DFT results

ordered Ba0.5Sr0.5TiO3 (No. 99)
functional: r²SCAN+rVV10
calculated energy gap: 2.24 eV
experiment: Ba0.5Sr0.5TiO3 (alloy, Pm-3m): optical gap 3.05 eV (film, spin-coated at 5500 rpm on Si(100), annealed 850 C, reflectance Tauc plot)

MoOBr3Cl (No. 1)
functional: r²SCAN+rVV10
calculated energy gap: 0.82 eV

Sc8FeCu2(110) surface (No. 12), 13.4 Å film
functional: BEEF-vdW
calculated energy gap: 0.00 eV

Ta2Al (No. 141)
functional: HSE06
calculated energy gap: 0.00 eV
experiment: Ta2Al (P42/mnm): band gap 0 eV (metallic, no gap)